Computed values

At the WC level, tetragonal GeSi₄Sn in I4̄m2 ([110]–[001] shear strain: +3.6%) shows an energy relative to the unstrained cell of 5.488 meV/atom and a shear stress of 2.159 GPa.